Simulation summary

With DFT (LDA), we obtain for the (105) facet of tetragonal CaPt₂Be₂ [I4/mmm, tetragonal] a work function of 3.6 eV. Calculations on the (001) surface of HfVMo [Imma] with DFT-r2SCAN yield a work function of 3.7 eV. Calculations on the (201) surface of Zr3Se4 [Cmmm] with DFT-r2SCAN yield a work function of 3.7 eV. With DFT-r2SCAN, we obtain for the (101) facet of tetragonal SrIr₂As₂ [P4/nmm, tetragonal] a work function of 2.6 eV. With DFT-r2SCAN, we obtain for the (112) facet of tetragonal Ni₂Al₃Si [P-4m2, tetragonal] (no spin) a work function of 4.6 eV. With DFT-r2SCAN, we obtain for the (10-10) facet of hexagonal ZnTi₃N₂ [P6₃/mmc, hexagonal] a work function of 3.3 eV. With r²SCAN+rVV10, we obtain for the (010) surface of CrB-type SrGe [Cmcm] a work function of 2.0 eV. Calculations on the (10-11) facet of hexagonal TiWN₂ [P6₃/mmc, hexagonal] with DFT-PBEsol yield a work function of 3.2 eV. With DFT-r2SCAN, we obtain for the (12-32) surface of LaFe3IrSb12 [R-3] (no spin) a work function of 4.2 eV. With DFT-r2SCAN, we obtain for the (11-24) facet of hexagonal ScTiB₄ [P6/mmm, hexagonal] a work function of 3.9 eV. With DFT-r2SCAN, we obtain for the (11-20) facet of rhombohedral Mo₃C₂ [R-3c, rhombohedral] a work function of 3.6 eV. Calculations on the (111) facet of cubic CoAl₂ [Fm-3m, cubic] (no spin) with DFT-r2SCAN yield a work function of 4.3 eV.